Computed values

Within r2SCAN+rVV10, the reaction BCl3(g) + H* → BCl2* + HCl(g) (exchange with a surface group; the two bonds swap partners) at a surface Si atom on H-terminated Si(110) (1.25 nm² cell) is found to have a bond distance of the new B-Si bond in the product state of 2.03 angstrom.